Formula, Symmetry, System, Theory, Remark, Result
monoclinic Nb2SeS3Br4, No. 8, "atomically thin sheet, 3 layers thick", PBE+D3(BJ), doubtful, hole mass (harmonic mean over directions) 3.120 m_e
SnSiC2, P3m1, -, GGA-PBE, -, hole mass (harmonic mean over directions) 0.459 m_e; shear modulus (Hill average) 114.4 GPa; Young's modulus (Hill average) 276.1 GPa; elastic constant C11 318.2 GPa; elastic constant C12 84.66 GPa
monoclinic Ba2Sn2HfZr3O12, No. 8, -, GGA-PBEsol, doubtful, hole mass (harmonic mean over directions) 2.274 m_e
monoclinic germanium phosphide, No. 12, "atomically thin sheet, 2 layers thick", LDA, -, hole mass (harmonic mean over directions) 0.367 m_e
orthorhombic CsRbSr2Cl6, No. 38, -, PBE+D3(BJ), -, hole mass (harmonic mean over directions) 1.793 m_e; energy of mixing from CsSrCl3 and RbSrCl3 in the Cmcm structure 0.850 meV/atom
orthorhombic silver aluminum telluride, No. 43, -, GGA-PBE, -, hole mass (harmonic mean over directions) 0.241 m_e
tetragonal NaLiPtH4, No. 119, -, GGA-PBE, doubtful, hole mass (harmonic mean over directions) 1.835 m_e
orthorhombic Cd3ZnTe2Se2, No. 35, -, PBE+D3(BJ), -, hole mass (harmonic mean over directions) 0.148 m_e
monoclinic Al2TaNbO8, No. 8, -, RPBE, -, hole mass (harmonic mean over directions) 2.901 m_e
layered hexagonal scandium nitride, -, -, GGA-PBE, -, hole mass (harmonic mean over directions) 0.339 m_e
Al2In2BP5, Cm, -, r²SCAN, -, hole mass (harmonic mean over directions) 0.288 m_e
rhombohedral gallium(II) sulfide, No. 166, "atomically thin sheet, 3 layers thick", PBE+D4, -, hole mass (harmonic mean over directions) 4.589 m_e
BeHgZn2Se2Te2, Pmm2, -, GGA-PBEsol, doubtful, hole mass (harmonic mean over directions) 0.534 m_e
Lu2GaAlO6, C2/m, -, PBE+D3, -, hole mass (harmonic mean over directions) 2.444 m_e
Ga3Al2P3As2, R3m, -, GGA-PBE, -, hole mass (harmonic mean over directions) 0.228 m_e
monoclinic Ge2Bi3SbTe8, No. 6, -, r2SCAN+rVV10, -, hole mass (harmonic mean over directions) 0.082 m_e